DFT results

At the r2SCAN meta-GGA level, a manganese-for-vanadium substitution in scandium vanadium boride (ScV2B6) [P6/mmm] (substitution level 1/12) (remark: doubtful: the cells may be in different spin or electronic states, so their differences needn't come from the stated change) shows a density of states within about 0.4 eV of the Fermi energy of 0.239 states/eV per atom. According to r2SCAN+SOC, Ca substituting for Mg in Ba2SrMg [P4/mmm] (1 in 8) has a density of states within about 0.4 eV of the Fermi energy of 1.226 states/eV per atom. According to GGA-PBEsol, neutral chromium on the niobium site in CrNbCN [P4/mmm] (32 atoms per supercell) has a density of states within about 0.4 eV of the Fermi energy of 0.410 states/eV per atom, an electron spin polarization in an energy window around EF of 3.11 %, a total magnetization of the cell of 1.462 μB and a maximum site-projected spin moment of 2.160 μB. At the MVS level, NiAs-type NiTe [P63/mmc] shows a density of states within about 0.4 eV of the Fermi energy of 0.630 states/eV per atom. At the SOGGA11 level, Ba2AgZn4Al3 intermetallic [P-4m2] shows a density of states within about 0.4 eV of the Fermi energy of 0.529 states/eV per atom. At the r2SCAN+SOC level, neutral tantalum on the niobium site (site 3 of 4) in tantalum niobium phosphide (TaNb7P8) [Cmm2] (32 atoms per supercell) shows a density of states within about 0.4 eV of the Fermi energy of 0.217 states/eV per atom. At the GGA-PBEsol level, calcium gallium germanide (Ca5GaGe2) [I4/mcm] (remark: doubtful: the average over energy may be far from the value at the Fermi level itself, and can even change the other way) shows a density of states within about 0.4 eV of the Fermi energy of 0.648 states/eV per atom. At the HSE12s level, Zn substituting for In in Ba2InGa3Ge4 [P-4m2] (1 in 4) shows a density of states within about 0.4 eV of the Fermi energy of 0.272 states/eV per atom. According to r2SCAN+rVV10, Co3PtPd2 intermetallic [P3m1] has a density of states within about 0.4 eV of the Fermi energy of 0.910 states/eV per atom, an electron spin polarization in an energy window around EF of -65.53 % and a maximum site-projected spin moment of 2.147 μB. According to HSE06 hybrid DFT, a neutral interstitial oxygen atom in yttrium rhodium platinum silicide (YRhPtSi2) [I-4m2] (25 atoms per supercell) has a density of states within about 0.4 eV of the Fermi energy of 0.371 states/eV per atom. At the HSE06 hybrid DFT level, a tellurium-for-sulfur substitution in NiAs-type NbS (substitution level 1/18) shows a density of states within about 0.4 eV of the Fermi energy of 0.500 states/eV per atom. According to r2SCAN meta-GGA, a lead-for-magnesium substitution in magnesium yttrium oxide (MgY3O) [R-3m] (substitution level 1/7) has a density of states within about 0.4 eV of the Fermi energy of 0.550 states/eV per atom. At the HSE06 hybrid DFT level, a lithium-for-gold substitution in Ta2AuAl intermetallic [Immm] (substitution level 1/9) shows a density of states within about 0.4 eV of the Fermi energy of 0.438 states/eV per atom. At the GGA-PBEsol level, an iron-for-palladium substitution (5-fold site) in yttrium palladium zinc silicide (Y2Pd3ZnSi4) [P-4m2] (substitution level 1/12) shows a density of states within about 0.4 eV of the Fermi energy of 0.354 states/eV per atom. At the r2SCAN+rVV10 level, an aluminum-for-silicon substitution (11-fold site) in nickel silicide (Ni2Si) [P-62m] (substitution level 1/9) shows a density of states within about 0.4 eV of the Fermi energy of 0.453 states/eV per atom. At the GGA-PBEsol level, a zinc-for-gallium substitution in Pt4GaSn intermetallic [P4/mmm] (substitution level 1/4) shows a density of states within about 0.4 eV of the Fermi energy of 0.363 states/eV per atom.